Q: What does DFT-r2SCAN give for the Σ49 (853)[-111] symmetric tilt grain boundary in fcc Cu?
A: The minimum Cu-Cu distance is 2.30 angstrom.